Calculated properties

Within vdW-DF, the neutral Se vacancy (site 2 of 5) in Nb<sub>2</sub>Se<sub>9</sub> (C2/c, No. 15) (44-atom supercell, Se-rich conditions) (remark: doubtful: it includes the strain energy of another functional's geometry) is found to have a formation enthalpy of 0.20 eV.
Within SevenNet-0 (machine-learned potential), a neutral Al vacancy (next to 6 Al and 6 Ti) in Ti3Mo2Al2C3 (R3m) (40-atom cell, from the pure elements) is found to have a formation enthalpy of 2.33 eV.
Within r²SCAN+D3(BJ)-ATM, the neutral Rh vacancy in Ca<sub>2</sub>Rh<sub>3</sub>As (R-3m, No. 166) (pure-element reservoirs, 24-atom supercell) is found to have a formation enthalpy of 1.29 eV.
Within r²SCAN+SOC, the neutral Au vacancy in SrAu<sub>3</sub>Ag<sub>2</sub> (P6/mmm, No. 191) (pure-element reservoirs, 36-atom supercell) (remark: doubtful: it includes the strain energy of another functional's geometry) is found to have a formation enthalpy of 1.11 eV.
Within HSE, a neutral Cu antisite on the Pt site in Pt<sub>2</sub>Cu<sub>3</sub>Zn<sub>3</sub> (Pmmm, No. 47) (pure-element reservoirs, 32-atom supercell) (remark: doubtful: it includes the strain energy of another functional's geometry) is found to have a formation enthalpy of 1.41 eV.
Within PET-MAD-S 1.6 (machine-learned potential), a neutral P vacancy (4-fold site) in Y2Ir4CuP3 (P-4m2) (40-atom cell, from the pure elements) is found to have a formation enthalpy of 3.00 eV.
Neutral interstitial H in Ca<sub>2</sub>Pt<sub>4</sub>GaSn<sub>3</sub> (P-4m2, No. 115) (pure-element reservoirs, 30-atom supercell) was studied in GGA-PBEsol, where its formation enthalpy equals -0.04 eV.
The neutral Ga vacancy in MnGa<sub>2</sub>SbO<sub>8</sub> (Cmmm, No. 65) (pure-element reservoirs, 24-atom supercell) was studied in BEEF-vdW (remark: doubtful: it includes the strain energy of another functional's geometry), where its formation enthalpy equals 8.59 eV.
A neutral Mg antisite on the Ru site in MgRuAs (Pnma, No. 62) (pure-element reservoirs, 24-atom supercell) was studied in LDA (remark: doubtful: it includes the strain energy of another functional's geometry), where its formation enthalpy equals 0.58 eV.
A neutral In antisite on the Ti site in CuTi<sub>4</sub>InSe<sub>8</sub> (I-4m2, No. 119) (pure-element reservoirs, 28-atom supercell) was studied in WC (remark: doubtful: it includes the strain energy of another functional's geometry), where its formation enthalpy equals 1.86 eV.
Within HSE, the neutral Sn vacancy in SnSi<sub>4</sub> (I-4m2, No. 119) (30-atom supercell, Sn-rich conditions) (remark: doubtful: it includes the strain energy of another functional's geometry) is found to have a formation enthalpy of 2.91 eV.
A neutral Co vacancy (next to 4 Al and 4 Hf) in HfCo3Al2 (P-3m1) (36-atom cell, from the pure elements) was studied in r²SCAN+rVV10 (remark: doubtful: it includes the strain energy of another functional's geometry), where its formation enthalpy equals 1.03 eV.
A neutral Sr self-interstitial in SrCa<sub>8</sub>Pd<sub>6</sub> (R-3, No. 148) (pure-element reservoirs, 30-atom supercell) was studied in GGA-PBEsol, where its formation enthalpy equals 0.35 eV.
Within GGA-PBEsol, neutral interstitial O in MnCoPd<sub>6</sub> (P4/mmm, No. 123) (pure-element reservoirs, 32-atom supercell) is found to have a formation enthalpy of 0.40 eV.
The neutral Pb vacancy in MgPb<sub>2</sub>S<sub>3</sub> (Immm, No. 71) (pure-element reservoirs, 30-atom supercell) was studied in GGA-PBEsol, where its formation enthalpy equals 2.00 eV.
A neutral S self-interstitial in AuNbS<sub>3</sub> (Cmcm, No. 63) (pure-element reservoirs, 30-atom supercell) was studied in PET-MAD-S 1.6 (machine-learned potential), where its formation enthalpy equals 1.53 eV.
A neutral Sn vacancy in Zr2SnSiTe2 (P-4m2) (24-atom cell, from the pure elements) was studied in HSE (remark: doubtful: it includes the strain energy of another functional's geometry), where its formation enthalpy equals 2.22 eV.
Within PET-OMat-S (machine-learned potential), a neutral Ti-on-Nb antisite in TiNbF6 (Fm-3m) (32-atom cell, from the pure elements) is found to have a formation enthalpy of -2.71 eV.
A neutral Te antisite on the Zn site in Cd<sub>3</sub>ZnSe<sub>2</sub>Te<sub>2</sub> (Amm2, No. 38) (pure-element reservoirs, 32-atom supercell) was studied in HSE (remark: doubtful: it includes the strain energy of another functional's geometry), where its formation enthalpy equals 3.01 eV.
Within optB88-vdW, the neutral Rb vacancy (7-fold site) in Rb<sub>2</sub>AgPS<sub>4</sub> (P-1, No. 2) (pure-element reservoirs, 32-atom supercell) (remark: doubtful: it includes the strain energy of another functional's geometry) is found to have a formation enthalpy of 3.99 eV.
A neutral Hf vacancy in Hf2ZrTiSi8 (C222) (24-atom cell, from the pure elements) was studied in r²SCAN, where its formation enthalpy equals 4.27 eV.
Within r²SCAN+rVV10, the neutral Fe vacancy (12-fold site) in Fe<sub>7</sub>GaN<sub>2</sub> (Fm-3m, No. 225) (pure-element reservoirs, 40-atom supercell) is found to have a formation enthalpy of 1.23 eV.
Within HSE, the neutral Pt vacancy in VPtGa (I4mm, No. 107) (pure-element reservoirs, 27-atom supercell) (remark: doubtful: it includes the strain energy of another functional's geometry) is found to have a formation enthalpy of 2.23 eV.
Within r²SCAN, a neutral Co vacancy (6-fold site) in Hf4Co7Ge3Si3 (R3m) (34-atom cell, from the pure elements) is found to have a formation enthalpy of 2.59 eV.
Within GGA-PBEsol, the neutral Mo vacancy in TaNb<sub>2</sub>Mo<sub>2</sub>Si<sub>10</sub> (Fmmm, No. 69) (pure-element reservoirs, 45-atom supercell) is found to have a formation enthalpy of 4.89 eV.
Within r²SCAN+SOC, neutral interstitial Ar in Ti<sub>10</sub>Al<sub>3</sub>Sb<sub>3</sub> (P-62m, No. 189) (pure-element reservoirs, 32-atom supercell) is found to have a formation enthalpy of 4.25 eV.
Within HSE, a neutral O interstitial in Ca2ScPt4Si3 (C222) (30-atom cell, from the pure elements) (remark: doubtful: it includes the strain energy of another functional's geometry) is found to have a formation enthalpy of -2.96 eV.
Within r²SCAN+D3(BJ), a neutral Se antisite on the Te site (site 2 of 4) in Hf<sub>4</sub>SSe<sub>3</sub>Te<sub>4</sub> (Pm, No. 6) (pure-element reservoirs, 24-atom supercell) is found to have a formation enthalpy of -0.87 eV.
A neutral Pd-on-V antisite in Ti2VPd9 (P4/mmm) (48-atom cell, from the pure elements) was studied in MACE-MPA-0 (machine-learned potential), where its formation enthalpy equals 0.23 eV.
Within PET-OMat-S (machine-learned potential), a neutral Mn antisite on the Co site (next to 3 Ga and 5 Mn) in Mn<sub>2</sub>Co<sub>3</sub>Ga (P-3m1, No. 164) (pure-element reservoirs, 36-atom supercell) is found to have a formation enthalpy of 0.38 eV.
Within r²SCAN, neutral interstitial B in BaFe<sub>2</sub>Al<sub>9</sub> (P6/mmm, No. 191) (pure-element reservoirs, 24-atom supercell) is found to have a formation enthalpy of 1.03 eV.
A neutral Zn vacancy (site 1 of 5) in Cd2Zn5S5Se2 (R3m) (42-atom cell, from the pure elements) was studied in PBEsol+D3(BJ) (remark: doubtful: it includes the strain energy of another functional's geometry), where its formation enthalpy equals 4.08 eV.